According to r²SCAN+D3(BJ), monoclinic C₄H₈N₂O₃ (space group P2₁) (external pressure of 3 GPa) has a CBM effective mass of 2.86 m₀. At the r²SCAN+D4 level, C4Cl6 (space group R-3m) (at 4.5 GPa) shows a CBM effective mass of 1.88 m₀. According to DFT-HSE06, cubic In₄SnTe₄ (space group Pa3̄) has a CBM effective mass of 0.11 m₀. At the HSE06+D3(BJ) level, C14H8S6 (space group P21/c) (at 4 GPa) (remark: doubtful: the cell isn't fully relaxed) shows a CBM effective mass of 1.45 m₀.